DFT results

the gas-phase dissociative electron attachment e⁻ + B(OiPr) → B + OiPr⁻ was studied in B2GP-PLYP-D3(BJ)//ωB97X-D3(BJ) (remark: not checked against measurements), where its 0 K thermochemical limit for the reaction equals 4.54 eV. Within r2SCAN+rVV10//rev-vdW-DF2, the reaction CH3NCH(O)O* → CH3N* + HCOO* on Cu(111) (remark: not checked against measurements) is found to have a reaction energy at infinite separation of the adsorbed species of -1.04 eV. Within RPBE ΔSCF on r2SCAN+rVV10 geometries, a C atom (in C5H5; bonded to H and 2 C, and to 2 Ru of the surface) of the adsorbed product of the step RuCp2 → Ru(C5H5)* + C5H5* on clean Ru(0001) (coverage 0.99 per nm²) (remark: its lab check passed, but had no case like this; the product may have lower forms) is found to have a C 1s core-level binding energy (CLBE, Fermi-level reference, aligned to one measured peak) of 284.49 eV. Within r2SCAN+rVV10, BCl3 adsorbed on Ir(111), with a quarter layer of O in fcc hollows (2×2) (coverage 0.98 per nm², intact) (remark: partly dissociated, with a bond stretched by over 18%; a bond of the surface opens) is found to have a q_ads (Bader, net) of 0.48 e and a ΔΦ_ads of 0.40 eV.